Calculated properties

HSE06 run on (C, O)-codoped wurtzite AlN (4.17% and 4.17% of anion sites, respectively), unstrained Al48C2N44O2 supercell (remark: the same calculation in r2SCAN+rVV10 missed its lab check) finished: εxx^∞ (x ⊥ c) = 4.18, electronic contribution-only relative permittivity ε∞,33, 3 ∥ c = 4.37
GGA-PBEsol run on Ga/Ta co-doped tetragonal Hf0.5Zr0.5O2 (P42/nmc) with 12.5% Ga and 12.5% Ta on the cation sites, zero stress, one Hf12Zr12Ga4Ta4O64 special quasirandom structure (SQS) (remark: the same calculation in r2SCAN+rVV10 missed its lab check) finished: ΔE vs. Pca2_1 = -6.8 meV per formula unit
LAK on r2SCAN geometries run on amorphous InGaZnO4 of low density (5.24 g/cm³), Ga atom (bonded to 4 O at 1.83 to 1.86 Å), defect-free, quenched sample 7 (remark: such values missed their lab check; a learned potential made the glass) finished: C_Q (e²qQ/h) of ⁷¹Ga = 12.7 MHz
ωB97M-V//ωB97X-D3(BJ) run on gaseous WMe4, name: tetramethyltungsten finished: energy of the optimised cation relative to the vertically ionised molecule = -0.25 eV
r2SCAN+rVV10 run on SF6/CoSi2(111), clean surface, Si-Co-Si trilayer termination, not dissociated, surface concentration 0.91E14 cm-2 (remark: at best metastable, as a reacted form is lower in r2SCAN+rVV10) finished: net Bader charge of the adsorbate = -0.04 e, ΔWF on adsorption = -0.06 eV
r2SCAN on r2SCAN+rVV10 geometries run on half-monolayer (2×1) phase of O in triply coordinated sites on Mo(110), intact adsorbed HfCp2Me2, surface coverage 0.89 nm⁻² (remark: at best metastable, as a reacted form is lower) finished: WF after adsorption = 3.21 eV
a collision-limit estimate on ωB97M(2)//PBE0-D3(BJ) run on gas-phase reaction Zn(acnac)2 → Zn(acnac) + acnac, acnac: 4-methylamino-3-penten-2-onato (remark: not checked against measurements) finished: log10 of an upper bound on the high-pressure rate constant in s⁻¹ at 200 °C = -24.8, log10 of an upper bound on the high-pressure rate constant in s⁻¹ at 300 °C = -16.8, log10 of an upper bound on the high-pressure rate constant in s⁻¹ at 400 °C = -11.2
r²SCAN run on amorphous In-Zn oxide (In:Zn = 1:3), O atom (bonded to 4 Zn at 2.01 to 2.10 Å), defect-free, quenched sample 4 (remark: such values missed their lab check; a learned potential made the glass; the sign means little, as η is near 1) finished: ¹⁷O quadrupolar coupling constant C_Q = 2.29 MHz, quadrupolar asymmetry = 0.91
rev-vdW-DF2 run on interstitial nitrogen impurity just beneath the (10-10) face of ruthenium, 1.4 N atoms/nm², lowest-energy site within 2.15 Å below the surface (remark: this method missed its lab check on pure metals) finished: solution energy of nitrogen with respect to gaseous NH3 less 3/2 H2 (exothermic negative) = 1.67 eV, energy relative to adsorbed N = 1.58 eV
transition-state theory on rev-vdW-DF2//r2SCAN+rVV10 run on bare TiN(100) surface, reaction WF6 → WF6* (between the inhibitors) at a full inhibitor layer of acetylacetone (enol) (bound by Hacac → C5H7O2* + ½ H2; 3.4 per nm²), less one molecule per cell,, 1.78 nm² slab cell, gas phase at 10 Pa (remark: not checked against measurements; from a constrained structure, not a true saddle; its electronic state is in doubt; the adsorbed precursor is ionized, so this holds only at about one per cell; the product can fall back, so it assumes a further step that takes 1 s; the top may be a constrained point on the way into the layer; with estimated vibrations) finished: log10(r_net / s⁻¹) per site at 250 °C, competing reactions neglected = 2.6, log10(r_net / s⁻¹) per site at 400 °C, competing reactions neglected = -0.9, log10(r_net / s⁻¹) per site at 550 °C, competing reactions neglected = -3.0
ωB97M-V//ωB97X-D3(BJ) run on gas-phase dissociative electron attachment e⁻ + SeH(OEt) → Se(OEt)⁻ + H (remark: not checked against measurements) finished: thermochemical reaction threshold ΔE(0 K) = 1.11 eV
HSE06 run on N on O's site in a stack of orthorhombic Hf0.5Zr0.5O2 between W(001) electrodes with 6.0 more O per nm², at interface 1 in the electrode's terminating plane, bound to 1 W + 2 Zr, defect density 7.5×10¹³ per cm² (remark: one site in one model; the defect moves or rebonds away from this site; includes another atom's leaving its site; includes a wider rearrangement of the stack; not checked against measurements) finished: E^f at EF of the metal electrode, vs. N2 and O2 molecules = 2.03 eV